1. WC-type zirconium monotelluride, +1.5% uniaxial deformation along [11-20]: CHGNet 0.3.0 (machine-learned potential) (remark: doubtful: it relaxed to a cell whose proportions differ from the given one's by over 8%) energy difference ΔE with respect to the unstrained lattice 0.994 meV per atom, applied uniaxial stress (σ > 0 for tension) 0.807 GPa
2. GeLi2MgTe4 (I-4), +2% equibiaxial strain in (001): DFT-LDA energy difference ΔE with respect to the unstrained lattice 1.622 meV per atom, ⟨σ∥⟩ (tension positive) 0.415 GPa
3. silver aluminium sulfide (AgAlS2) (P3m1), -2.4% equibiaxial strain in (11-20): DFT (PBEsol) energy difference ΔE with respect to the unstrained lattice 11.66 meV per atom, ⟨σ∥⟩ (tension positive) -4.321 GPa
4. C2GeSi9 (Pmm2), uniaxial ε_[100] = +2.4%, ε⊥ = 0: HSEsol energy difference ΔE with respect to the unstrained lattice 6.763 meV per atom, applied uniaxial stress (σ > 0 for tension) 5.425 GPa
5. Ge7Si3 (R3m), +1% equibiaxial strain in (0001): GFN1-xTB (tight binding) energy difference ΔE with respect to the unstrained lattice 2.137 meV per atom, ⟨σ∥⟩ (tension positive) 1.430 GPa
6. K2CaCdSb2 (P-4m2), +2.4% uniaxial strain along [100]: PET-MAD-S 1.6 (machine-learned potential) energy difference ΔE with respect to the unstrained lattice 2.488 meV per atom, applied uniaxial stress (σ > 0 for tension) 0.958 GPa
7. MgPbSe6Sn4 (P2/m), +1.2% [001]/[010] shear strain: HISS energy difference ΔE with respect to the unstrained lattice 0.537 meV per atom, tangential stress 0.528 GPa
8. Pb3S5SeSn3 (Cm), biaxially strained by +1.5% in the (100) plane, cell otherwise fixed: DFT-LDA energy difference ΔE with respect to the unstrained lattice 3.306 meV per atom, ⟨σ∥⟩ (tension positive) 1.348 GPa
9. Br4CsCu2Li (I222), +0.5% uniaxial deformation along [100]: DFT (PBEsol) energy difference ΔE with respect to the unstrained lattice 0.033 meV per atom, applied uniaxial stress (σ > 0 for tension) 0.070 GPa
10. AlAs4BIn2 (Amm2), +0.75% equibiaxial strain in (001): r2SCAN meta-GGA energy difference ΔE with respect to the unstrained lattice 0.863 meV per atom, ⟨σ∥⟩ (tension positive) 0.794 GPa
11. zinc-blende GeSi, uniaxial ε_[110] = +1%, ε⊥ = 0: r2SCAN meta-GGA energy difference ΔE with respect to the unstrained lattice 1.069 meV per atom, applied uniaxial stress (σ > 0 for tension) 1.740 GPa
12. BiKO2 (C2/c), +3% equibiaxial strain in (010): r2SCAN meta-GGA energy difference ΔE with respect to the unstrained lattice 10.10 meV per atom, ⟨σ∥⟩ (tension positive) 2.767 GPa
13. L12 TiPd3 (Pm-3m), +3% uniaxial strain along [111], other dimensions held: MEAM (force field) energy difference ΔE with respect to the unstrained lattice 10.79 meV per atom, applied uniaxial stress (σ > 0 for tension) 7.396 GPa
14. zinc-blende cadmium telluride, +2% uniaxial deformation along [001]: PBEsol+D3(BJ) energy difference ΔE with respect to the unstrained lattice 0.757 meV per atom, applied uniaxial stress (σ > 0 for tension) 0.470 GPa
15. Br3ClCs2Hg (Immm), +1% equibiaxial strain in (100): r2SCAN+rVV10+SOC energy difference ΔE with respect to the unstrained lattice 0.847 meV per atom, ⟨σ∥⟩ (tension positive) 0.358 GPa
16. γ-triphosphorus pentanitride (Imm2), -1% uniaxial deformation along [100]: DFT (PBEsol) energy difference ΔE with respect to the unstrained lattice 2.519 meV per atom, applied uniaxial stress (σ > 0 for tension) -8.548 GPa
17. hcp Ru (P63/mmc), -3% uniaxial strain along [11-20]: HSE06 hybrid DFT (remark: doubtful) energy difference ΔE with respect to the unstrained lattice 24.95 meV per atom
18. HfS4Sn (P3m1), biaxially strained by +1.5% in the (0001) plane, cell otherwise fixed: r2SCAN+D3(BJ) energy difference ΔE with respect to the unstrained lattice 5.204 meV per atom, ⟨σ∥⟩ (tension positive) 2.490 GPa
19. FeRuSnZr (F-43m), uniaxial ε_[110] = +2.4%, ε⊥ = 0: r2SCAN meta-GGA energy difference ΔE with respect to the unstrained lattice 9.237 meV per atom, applied uniaxial stress (σ > 0 for tension) 7.551 GPa
20. CdCl6Na2Pb (R3), +1.5% uniaxial deformation along [1-100]: r2SCAN meta-GGA energy difference ΔE with respect to the unstrained lattice 0.438 meV per atom, applied uniaxial stress (σ > 0 for tension) 0.356 GPa
21. B19 AuTi martensite, -2% equibiaxial strain in (100): EAM (force field) energy difference ΔE with respect to the unstrained lattice 8.767 meV per atom, ⟨σ∥⟩ (tension positive) -4.188 GPa
22. LaFBr2 (P63/mmc), +0.75% uniaxial strain along [11-20]: PBEsol+D3(BJ) (remark: doubtful: it relaxed to a cell whose proportions differ from the given one's by over 8%) energy difference ΔE with respect to the unstrained lattice 0.353 meV per atom, applied uniaxial stress (σ > 0 for tension) 0.601 GPa
23. CoMo3 (Immm), uniaxial ε_[001] = +1%, ε⊥ = 0: SevenNet-l3i5 (machine-learned potential) energy difference ΔE with respect to the unstrained lattice 1.369 meV per atom, applied uniaxial stress (σ > 0 for tension) 2.948 GPa
24. Sb4Se3 (R-3m), +1% uniaxial deformation along [1-100]: HSE06+D3(BJ) energy difference ΔE with respect to the unstrained lattice 0.553 meV per atom, applied uniaxial stress (σ > 0 for tension) 0.676 GPa
25. zinc-blende BeSe (F-43m), +1.5% biaxial strain in the (001) plane: r2SCAN-L energy difference ΔE with respect to the unstrained lattice 3.244 meV per atom, ⟨σ∥⟩ (tension positive) 2.011 GPa
26. Li2O (Pnma), -0.8% uniaxial strain along [100]: r2SCAN meta-GGA energy difference ΔE with respect to the unstrained lattice 0.475 meV per atom, applied uniaxial stress (σ > 0 for tension) -1.618 GPa
27. NaRbS2Zn (C2/c), +3.6% [010]/[100] shear strain: r2SCAN+D3(BJ) energy difference ΔE with respect to the unstrained lattice 1.520 meV per atom, tangential stress 0.546 GPa
28. CuGe2MnY (I-4m2), -0.75% uniaxial deformation along [110]: MACE-MPA-0 (machine-learned potential) energy difference ΔE with respect to the unstrained lattice 0.398 meV per atom, applied uniaxial stress (σ > 0 for tension) -0.977 GPa
29. beta-molybdenum disilicide, +2.4% equibiaxial strain in (10-10): r2SCAN meta-GGA energy difference ΔE with respect to the unstrained lattice 23.74 meV per atom, ⟨σ∥⟩ (tension positive) 11.40 GPa
30. silicon carbide (SiC) (P42/mnm), -1% uniaxial deformation along [100]: r2SCAN meta-GGA energy difference ΔE with respect to the unstrained lattice 1.183 meV per atom, applied uniaxial stress (σ > 0 for tension) -3.442 GPa
31. AlBAs2 (P-4m2), +1.6% uniaxial strain along [001]: DFT (PBEsol) energy difference ΔE with respect to the unstrained lattice 2.172 meV per atom, applied uniaxial stress (σ > 0 for tension) 2.468 GPa
32. LiAgGa2Te4 (I-4), +2.4% uniaxial strain along [110]: PET-OMat-S (machine-learned potential) energy difference ΔE with respect to the unstrained lattice 2.058 meV per atom, applied uniaxial stress (σ > 0 for tension) 0.840 GPa